Calculated properties

the reaction SiH3Cl* → SiH2Cl* + H* on Si-terminated tetragonal MoSi2(112) precovered with 16.9 Si per nm² (1.24 nm² cell) was studied in harmonic transition-state theory on RPBE//rev-vdW-DF2 (remark: the layer has a lower arrangement that the search missed; the surface itself rearranges; counts from the reactant's rearranged layer), where its log10 of the reaction probability per collision from the gas (300 °C) equals -8.7. thermal ALD of Al3Ti on Al-terminated Al3Ti(110) from Ti(CH3CH(CH3)O)4, then Al(CH3)2Cl, then H2 (doses: 10 Pa for 2 s then 100 Pa for 10 s then 100 Pa for 10 s, with 5 s purges) was studied in a mean-field microkinetic model on RPBE//rev-vdW-DF2 (worse than guessing on published processes) (remark: this model missed its lab check; the model has no sink for the precursor's carbon, so any that stays limits growth; saturation is unsure, as dense layers rebuild the surface; no growth of Al3Ti; that may be false, as this functional puts deposition too far uphill; the co-reactant alone keeps depositing its own metal), where its net Al growth per cycle (300 °C) equals -0.32 atoms/nm² and its net Ti growth per cycle (300 °C) equals -0.10 atoms/nm². Within DD-r²SCAN, B on C's site in 4H-SiC [P63mc] (on the quasi-cubic site of C, net spin 1 μB at charge 0 and 0 μB at charge -1) (remark: the carrier changes its orbital on the way; from an extrapolated curve; such barriers missed their lab check, and real ones can be far lower) is found to have a classical capture barrier from the configuration-coordinate curves (hole capture at charge -1) of 0.12 eV. Within r²SCAN ΔSCF on r²SCAN+rVV10 geometries, a Si atom (in Cl2H2NSi; bonded to N and 2 Cl, and to O of the surface) of the adsorbed product of the step O-SiCl3* + NH3 → O-SiCl2(NH2)* + HCl (earlier: SiCl4 binds at O-H and loses Cl as HCl) on α-cristobalite SiO2(101) with 4.9 single silanols per nm² (coverage 0.61 per nm²) (remark: its lab check passed, but had no case like this; the product may have lower forms) is found to have a core-level Si 2p3/2 binding energy (from the vacuum level of the adsorbate-free surface, calibrated to one measured line) of 108.98 eV, a core-level Si 2p3/2 binding-energy shift (relative to the substrate's own line) of 0.34 eV, an initial-state part of the Si 2p3/2 shift (relative to the substrate's own line) of 0.56 eV and a final-state (screening) part of the Si 2p3/2 shift (relative to the substrate's own line) of -0.22 eV. the Σ3 (55-1)/(117)[1-10] asymmetric tilt grain boundary in diamond-cubic Si was studied in PBEsol (remark: not checked against measurements; may not be converged; may depend on the cell's size), where its work of separation equals 2.46 J/m². Within HISS, an O vacancy near the interface, SiO2 on Si3N4 (interface 2, depth 4.1 Å into a-SiO2, first shell of 2 Si, Fermi energy at the a-Si3N4 VBM, molecular O2 as reference) (remark: one site in one model; not checked against measurements) is found to have a formation energy (charge +1) of 4.32 eV and a formation energy (charge 0) of 6.98 eV. Within r²SCAN+rVV10//rev-vdW-DF2, the reaction SiClI* → SiI* + Cl* on Si-terminated TiSi(210) (axes b < c < a) (remark: the same calculation in rev-vdW-DF2 missed its lab check) is found to have an activation barrier from the adsorbed reactant of 0.26 eV. An O atom (bonded to 1 Ga and 2 Zn; 2.99 Å from the defect) at an O vacancy (charge +2; the missing O was bonded to 1 In and 2 Zn; nearest metals In at 2.3 Å, Zn at 2.6 Å, Zn at 2.9 Å, Zn at 2.9 Å and Zn at 3.1 Å) in amorphous In-Ga-Zn oxide (In:Ga:Zn = 1:3:6) was studied in LAK on r²SCAN geometries (remark: such values missed their lab check; a learned potential made the glass), where its quadrupole coupling C_Q of ¹⁷O equals 5.17 MHz. Within r²SCAN+rVV10, the reaction SiMe3(NMe2) → SiMe3* + NMe2* (dissociative adsorption) on clean alpha-Al2O3 (0001) (periodic surface cell, 1.37 nm²) is found to have a zero-point correction to the activation barrier (from the adsorbed state) of -0.05 eV, a zero-point correction to the transition-state energy (relative to the separated reactants) of -0.04 eV, a zero-point correction to the adsorption energy before reaction of 0.01 eV and a zero-point correction to the reaction energy (from the separated reactants to the product) of -0.02 eV. Within PBEsol, the band of the antisymmetric deformation of CH3 bonded to O (6 modes per cell) at the reacting site after the step O-H* + Hf(OMe)4 → O-Hf(OMe)3* + MeOH on hydroxylated monoclinic HfO2(-111), with 2.3 terminal OH and 2.3 bridging OH per nm² (1.3 nm² cell) (remark: not checked against measurements; the product may have lower forms) is found to have an infrared intensity (per cell, field normal to the surface) of 4.4 km/mol. Within CCSD(T)//ωB97X-D3(BJ), the gas-phase DEA reaction WO2 + e⁻ → WO + O⁻ (remark: not checked against measurements; some of this molecule's thresholds have a large triples correction; a ground state's spin is unsure) is found to have a thermochemical threshold energy at 0 K of 5.32 eV. near-interfacial H_i defect in an a-Al2O3/a-InGaZn4O7 stack (depth of 1.5 Å in amorphous Al2O3 from interface 2, 1 O neighbor(s) in charge state +1, 2 In neighbor(s) in charge state -1, EF = E_VBM of a-InGaZn4O7, referenced to molecular H2) was studied in HISS (remark: one site in one model; its depth differs with its charge; not checked against measurements), where its formation energy (charge -1) equals 4.54 eV.